DFT results

wurtzite ZnO (space group P6<sub>3</sub>mc, No. 186), Cu<sub>Zn</sub>-V<sub>Zn</sub> pair, charge -1, spin 1, about Cs symmetry, nucleus: Zn with 4 O at 1.95 to 2.03 Å, 3.22 Å from the atom with the most spin, mean of 2 alike
functional: DD-PBE0 on HSE06 geometries
C<sub>Q</sub>(⁶⁷Zn): 10.4 MHz
Voronoi atomic spin population ρ: 0.004 electrons